Computed values

LAK on r2SCAN geometries run on amorphous In-Ga oxide (In:Ga = 3:1), In atom (neighbours O at 2.01, 2.12, 2.16 and 2.23 Å; H at 1.84 Å; nearest metal In at 3.29 Å; 1.84 Å from the defect) at an O vacancy holding two H (charge 0; as two H on metals; the missing O was bonded to 4 In; nearest metals In at 2.2 Å, In at 2.2 Å, In at 2.2 Å, In at 2.4 Å and In at 3.7 Å) (remark: such values missed their lab check, which had only other elements; a learned potential made the glass) finished: ¹¹⁵In NMR quadrupolar coupling parameter C_Q = -186 MHz, asymmetry parameter of the nuclear quadrupole interaction = 0.64
r2SCAN run on a-In–Ga–Zn–O with cation ratio In:Ga:Zn = 2:3:1, In atom (bonded to 6 O; 3.65 Å from the defect) at an O vacancy (charge 0; the missing O was bonded to 3 In; nearest metals In at 1.8 Å, In at 2.0 Å, In at 2.5 Å, Zn at 3.4 Å and Ga at 3.5 Å) (remark: such values missed their lab check, which had only other elements; a learned potential made the glass) finished: ¹¹⁵In NMR quadrupolar coupling parameter C_Q = 122 MHz, asymmetry parameter of the nuclear quadrupole interaction = 0.53
HSE06 on r2SCAN geometries run on amorphous In-Ga mixed oxide with a molar In-to-Ga ratio of 2:1, In atom (bonded to 5 O; 3.85 Å from the defect) at an O vacancy (charge +2; the missing O was bonded to 2 In and 1 Ga; nearest metals Ga at 2.0 Å, In at 2.2 Å, In at 2.6 Å, In at 3.0 Å and Ga at 3.4 Å) (remark: such values missed their lab check, which had only other elements; a learned potential made the glass) finished: ¹¹⁵In NMR quadrupolar coupling parameter C_Q = -124 MHz
LAK on r2SCAN geometries run on a-In–Ga–Zn–O with cation ratio In:Ga:Zn = 3:2:1, In atom (neighbours O at 2.13, 2.13, 2.14, 2.16, 2.17 and 2.35 Å; nearest metal Ga at 2.98 Å; 2.5 Å from the defect) at interstitial H (charge +1; as a hydroxyl; nearest metals In at 2.5 Å, In at 2.5 Å, In at 2.6 Å, In at 3.1 Å and Ga at 3.3 Å) (remark: such values missed their lab check, which had only other elements; a learned potential made the glass) finished: ¹¹⁵In NMR quadrupolar coupling parameter C_Q = 180 MHz, asymmetry parameter of the nuclear quadrupole interaction = 0.24
HSE06 on r2SCAN geometries run on amorphous In-Zn mixed oxide with a molar In-to-Zn ratio of 5:1, In atom (bonded to 6 O at 2.05 to 2.62 Å), defect-free, quenched sample 4 (remark: such values missed their lab check, which had only other elements; a learned potential made the glass) finished: ¹¹⁵In NMR quadrupolar coupling parameter C_Q = 301 MHz
HSE06 on r2SCAN geometries run on a-InGaZnO₄ cooled at a rate of 3 × 10¹² K/s, In atom (neighbours O at 2.04, 2.05, 2.09, 2.17 and 2.24 Å; nearest metal Ga at 3.06 Å; 2.64 Å from the defect) at interstitial H (charge +1; as a hydroxyl; nearest metals Ga at 2.4 Å, Zn at 2.5 Å, In at 2.6 Å, In at 3.1 Å and Zn at 3.1 Å) (remark: such values missed their lab check, which had only other elements; a learned potential made the glass) finished: ¹¹⁵In NMR quadrupolar coupling parameter C_Q = 281 MHz, asymmetry parameter of the nuclear quadrupole interaction = 0.26
r2SCAN run on a-In–Ga–Zn–O with cation ratio In:Ga:Zn = 10:1:1, In atom (bonded to 5 O at 2.12 to 2.25 Å), defect-free, quenched sample 5 (remark: such values missed their lab check, which had only other elements; a learned potential made the glass) finished: ¹¹⁵In NMR quadrupolar coupling parameter C_Q = -139 MHz, asymmetry parameter of the nuclear quadrupole interaction = 0.61
r2SCAN run on a-In–Ga–Zn–O with cation ratio In:Ga:Zn = 5:1:6, In atom (bonded to 6 O; 2.66 Å from the defect) at interstitial H (charge +1; as a hydroxyl; nearest metals In at 2.6 Å, In at 2.7 Å, In at 2.7 Å, Zn at 2.9 Å and Ga at 2.9 Å) (remark: such values missed their lab check, which had only other elements; a learned potential made the glass; includes a lasting rearrangement of the glass) finished: ¹¹⁵In NMR quadrupolar coupling parameter C_Q = 284 MHz, asymmetry parameter of the nuclear quadrupole interaction = 0.87